Simulation summary

| compound | system | functional | remark | result |
|---|---|---|---|---|
| unsupported (100) nanosheet comprising 6 cationic layers of m-Hf0.5Zr0.5O2 (P21/c) | Hf and Zr on alternate atomic planes, top and bottom surfaces each with 2 O exchanged for 2 NH per 27 Å² cell | HSE06 on r2SCAN+rVV10 geometries | not checked against measurements; sensitive to the arrangement of H; the k-mesh can miss a band edge | IP (average of both sides) 6.38 eV; electron affinity referenced to the mean vacuum level of the two surfaces 1.51 eV; theoretical band gap Eg (counting any surface states) 4.87 eV |
| unsupported (-101) nanosheet comprising 8 cationic layers of m-ZrO2 (P21/c) | under -1.5% biaxial strain, clean surfaces | one-shot HSE06 on r2SCAN+rVV10 orbitals and geometries | this method missed its lab check; the k-mesh can miss a band edge | IP (bulk VBM, average of both sides) 7.51 eV |